Computed values

| formula | symmetry | case | method | result | observed |
|---|---|---|---|---|---|
| Cd6InSb4I3 | Fm-3m | - | r2SCAN+rVV10 | ρ 4.18 g/cm3; energy relative to the most stable decomposition products 222 meV/atom; cohesive energy 1.95 eV per atom | - |
| SiC3 | P63mc | - | r2SCAN | ρ 2.40 g/cm3; energy relative to the most stable decomposition products 704 meV/atom; cohesive energy 6.32 eV per atom | - |
| intermetallic DyMnNi4 | F-43m | - | r2SCAN | ρ 9.27 g/cm3; energy relative to the most stable decomposition products 13 meV/atom; electronic DOS g(EF) 0.81 per eV per atom | - |
| hafnium tantalum nitride (Hf3TaN2) | P-3m1 | - | r2SCAN | ρ 13.87 g/cm3; energy relative to the most stable decomposition products 50 meV/atom; cohesive energy 7.40 eV per atom; electronic DOS g(EF) 0.23 per eV per atom | - |
| barium copper oxide (Ba2CuO3) | P42/mmc | - | r2SCAN+U | ρ 6.25 g/cm3; energy relative to the most stable decomposition products 15 meV/atom | - |
| lithium copper silicide (Li2CuSi) | F-43m | - | r2SCAN | ρ 3.58 g/cm3; cohesive energy 3.21 eV per atom; electronic DOS g(EF) 0.249 per eV per atom | - |
| WSiO4 | I41/amd | no spin | r2SCAN+U | ρ 7.23 g/cm3 | - |
| strontium nickel hydride (SrNiH3) | Cmcm | - | r2SCAN | ρ 4.27 g/cm3; energy relative to the most stable decomposition products 17 meV/atom; cohesive energy 3.16 eV per atom | - |
| intermetallic Ra2ThAu6 | P6/mmm | - | r2SCAN | ρ 12.34 g/cm3; energy relative to the most stable decomposition products 19 meV/atom; cohesive energy 3.99 eV per atom; electronic DOS g(EF) 0.65 per eV per atom | - |
| titanium rhenium boride (Ti2ReB2) | P4/mbm | - | r2SCAN | ρ 9.06 g/cm3; energy relative to the most stable decomposition products -45 meV/atom; cohesive energy 6.76 eV per atom; electronic DOS g(EF) 0.21 per eV per atom | - |
| KPtSi2P | I4mm | - | PBEsol | ρ 5.96 g/cm3; energy relative to the most stable decomposition products 146 meV/atom; electronic DOS g(EF) 0.35 per eV per atom | - |
| magnesium titanium nitride (MgTiN2) | I-42d | - | r2SCAN | ρ 3.33 g/cm3; cohesive energy 5.44 eV per atom | - |
| CaAl2O4 | P21/m | - | r2SCAN | ρ 3.49 g/cm3; energy relative to the most stable decomposition products 12 meV/atom; cohesive energy 6.26 eV per atom | CaAl2O4 (monoclinic, P21/c): density = 2982 kg/m³ |
| CaDy16ZrSe9S18 | P1 | - | r2SCAN | ρ 5.48 g/cm3 | - |
| strontium yttrium iron oxide (Sr2YFeO6) | P21/c | - | r2SCAN+U | ρ 5.33 g/cm3; energy relative to the most stable decomposition products 51 meV/atom | - |
| Ti2NbSe | P4/nmm | - | r2SCAN | ρ 5.94 g/cm3; energy relative to the most stable decomposition products 59 meV/atom; cohesive energy 5.22 eV per atom; electronic DOS g(EF) 0.91 per eV per atom | - |
| Sr5BiS2F9 | P4mm | - | r2SCAN+rVV10 | ρ 4.84 g/cm3; energy relative to the most stable decomposition products 37 meV/atom; cohesive energy 5.12 eV per atom | - |
| GeSbTe | P3m1 | - | r2SCAN+rVV10 | ρ 6.22 g/cm3; energy relative to the most stable decomposition products 46 meV/atom; cohesive energy 3.15 eV per atom | - |
| Sr3GeS2 | C2/m | - | r2SCAN+rVV10 | ρ 3.91 g/cm3; energy relative to the most stable decomposition products 137 meV/atom; cohesive energy 4.44 eV per atom | - |
| scandium zirconium beryllium boride (ScZr5Be2B10) | C2/m | - | r2SCAN | ρ 5.41 g/cm3; energy relative to the most stable decomposition products 23 meV/atom; cohesive energy 6.56 eV per atom; electronic DOS g(EF) 0.22 per eV per atom | - |
| thallium nickel iridium telluride (Tl2Ni3IrTe6) | P-3m1 | - | r2SCAN+rVV10 | ρ 8.94 g/cm3; energy relative to the most stable decomposition products 25 meV/atom; cohesive energy 3.76 eV per atom; electronic DOS g(EF) 0.249 per eV per atom | - |
| WMo2Tc3Al | P4/nmm | - | r2SCAN | ρ 11.10 g/cm3; energy relative to the most stable decomposition products 23 meV/atom; cohesive energy 6.13 eV per atom; electronic DOS g(EF) 0.59 per eV per atom | - |
| briartite (Cu2FeGeS4) | - | - | r2SCAN+U | ρ 4.27 g/cm3 | density = 4.26 g/cm³ (tetragonal, X-ray density) |
| AgNiCoO4 | P2/m | - | r2SCAN | ρ 5.85 g/cm3; energy relative to the most stable decomposition products -7 meV/atom; cohesive energy 4.33 eV per atom | - |
| cesium tin hydride (Cs6Sn43H6) | R32 | - | r2SCAN | ρ 5.27 g/cm3; energy relative to the most stable decomposition products 47 meV/atom; cohesive energy 2.97 eV per atom | - |
| ScNb4C4N | P4/nmm | - | r2SCAN | ρ 7.06 g/cm3; energy relative to the most stable decomposition products 8 meV/atom; cohesive energy 7.44 eV per atom; electronic DOS g(EF) 0.27 per eV per atom | - |
| AlSiTe | R-3m | - | optB86b-vdW | ρ 3.72 g/cm3; energy relative to the most stable decomposition products 3 meV/atom | - |
| La3Ga3Al2SnO14 | P321 | - | r2SCAN | ρ 5.62 g/cm3; energy relative to the most stable decomposition products 17 meV/atom; cohesive energy 5.98 eV per atom | - |
| lithium tungsten arsenide (LiWAs) | F-43m | - | r2SCAN+rVV10 | ρ 8.94 g/cm3; energy relative to the most stable decomposition products 737 meV/atom; cohesive energy 4.03 eV per atom; electronic DOS g(EF) 0.75 per eV per atom | - |
| orthorhombic ReO2 | - | - | LDA | ρ 11.97 g/cm3; energy relative to the most stable decomposition products -103 meV/atom; electronic DOS g(EF) 0.30 per eV per atom | density = 11.4 g/cm³ (orthorhombic) |
| Ag3Be2AuSi2Se8 | P-4 | - | r2SCAN | ρ 5.72 g/cm3; energy relative to the most stable decomposition products 49 meV/atom; cohesive energy 3.51 eV per atom | - |
| CdGe8Se2 | P-3m1 | - | r2SCAN+rVV10 | ρ 5.47 g/cm3; energy relative to the most stable decomposition products 20 meV/atom; cohesive energy 3.72 eV per atom | - |